Computed values

Compound, Symmetry, Method, Result
NiPd3Ge4, Pm, r2SCAN meta-GGA, elastic modulus c46 -5.3 GPa
La5ON4, Immm, r2SCAN meta-GGA, principal component of the electric field gradient at the oxygen site -0.37 ×10²¹ V/m²; ηQ(O) 0.55; O quadrupolar coupling constant CQ (absolute value) 0.231 MHz; highest pure quadrupole resonance frequency of oxygen 0.066 MHz
BaFeSi4O10, P4/ncc, r²SCAN+U, ⟨q_Bader⟩(Ba) 1.69 e; ⟨q_Bader⟩(Fe) 1.47 e; ⟨q_Bader⟩(Si) 3.35 e; ⟨q_Bader⟩(O) -1.66 e
Ta4VTe4, Pbam, r²SCAN+rVV10, heat of formation -0.39 eV/atom
LaNi2B, P6_222, r2SCAN meta-GGA, elastic modulus c11 191 GPa; elastic modulus c12 101 GPa; elastic modulus c13 107 GPa; elastic modulus c33 140 GPa; elastic modulus c44 40.1 GPa
ErIrGe2, Immm, r2SCAN meta-GGA, elastic modulus c44 70.5 GPa; elastic modulus c55 35.2 GPa; elastic modulus c66 59.7 GPa
Tl2BaNbCl8, P2/m, r²SCAN+rVV10, cell volume per atom 30.3 Å3/atom
OsBe3, I4/mmm, r²SCAN shifted to the HSE06 gap, long-wavelength refractive index 4.03; clamped-ion dielectric permittivity ε(∞) 16.2; real part of the complex refractive index at 589 nm 5.18; Δn (long-wavelength limit) 0.378; birefringence Δn at 589 nm 1.233; absorption threshold for vertical transitions at α = 1 μm⁻¹ 1.84 eV
Sr2Pd4Al3, Cmce, r2SCAN meta-GGA, volume-normalised absorption cross-section of a small spherical particle in water over 400–700 nm 26 μm²/μm³; volume-normalised absorption cross-section of a small spherical particle in water over 700–1350 nm 5.5 μm²/μm³
Y3Rh2Ir, P4/mmm, r2SCAN meta-GGA, abs(m_spin) on Ir (SOC) 0.25 μB; total ms (with SOC) 0.19 μB per formula unit
Hf3Zr2In2, C2/m, r2SCAN meta-GGA, elastic modulus c11 156 GPa; elastic modulus c12 85.2 GPa; elastic modulus c13 60.1 GPa; elastic modulus c22 146 GPa; elastic modulus c23 91.8 GPa; elastic modulus c33 168 GPa
Rb4RhGeCl12, P4/mmm, r²SCAN+rVV10 shifted to the HSE06 gap, "calculated blueshift of the absorption onset from the bandgap 0.66 eV; absorption threshold for vertical transitions at α = 10 μm⁻¹ 2.21 eV; 589 nm absorption coefficient due to k-conserving transitions 0.92 per μm; ideal solar cell efficiency η (thickness L = 0.5 μm, direct absorption) 13.6 %"
Rb2TiHF7, P2_1/m, HSE06 hybrid DFT, calculated VBM–CBM gap 7.23 eV
Ca2Ru7O18, P-1, HSE06 hybrid DFT, calculated Eg^dir 1.21 eV
Sc5CoGa2, Pbam, r2SCAN meta-GGA, elastic modulus c44 56.2 GPa; elastic modulus c55 62.3 GPa; elastic modulus c66 34.5 GPa
Li3La2AlSn4, P-4m2, r2SCAN meta-GGA, ⟨q_Bader⟩(Li) 0.84 e; ⟨q_Bader⟩(La) 1.44 e; ⟨q_Bader⟩(Al) 0.97 e; ⟨q_Bader⟩(Sn) -1.59 e